Computed values

monoclinic HfO2 in P21/c, S on O's site next to a vacancy of Hf, charge -1, spin 1/2, on the O site with 3 Hf at a mean 2.08 Å, about C1 symmetry, nucleus: O with 3 Hf at 2.05 to 2.10 Å, 2.76 Å from the atom with the most spin by PBEsol on HSE06 geometries (remark: this charge is never the stable one) → ¹⁷O Fermi contact term -7.02 MHz, anisotropic part b of the ¹⁷O hyperfine interaction (A∥ = a_iso + 2b) -2.19 MHz, ¹⁷O quadrupolar coupling constant CQ 1.24 MHz, site spin magnetisation (Voronoi-cell integration) 0.016 electrons